DFT results

SrMgRh2Ge2 (space group P-3m1) by DFT-PBEsol => DOS near E_F (about ±0.2 eV) 0.541 states/eV per atom, Hill-averaged shear modulus G_H 47.21 GPa, E_Hill 118.8 GPa, elastic modulus C11 185.8 GPa, elastic modulus C12 67.66 GPa, elastic modulus C13 36.16 GPa
Cl4 Na2 Yb1 (space group I4/mmm) by AM05 => average electron effective mass 0.47 m0
LiFeF4 (space group Cmmm) by DFT-PBEsol (remark: doubtful: the result may have an error that comes from the set-up or the analysis) => maximum spin magnetic moment on a single atom 3.913 μB
N2 O1 Si2 (space group Cmc21), applied [001]–[100] shear of +3.38% by MS-PBEl => strain energy 2.696 meV/atom, shear stress component 2.090 GPa
ZrTiSnS6 (space group P3m1), -1% uniaxial strain along [11-20] by PET-OMAD-S+D3(BJ) (machine-learned potential) => strain energy 0.764 meV/atom, uniaxial normal stress (compression negative) -1.293 GPa
NbPtZn (space group P-6m2) by GAM => formation energy from the elements -0.3 eV/atom
I4 In2 Sr1 (space group C2/m) by rVV10 (remark: without LO-TO splitting) => top zone-centre optical mode 129 cm⁻¹
Ge2 Sb2 Ti1 Zr1 (space group P4mm) by BEEF-vdW => DOS near E_F (about ±0.2 eV) 0.424 states/eV per atom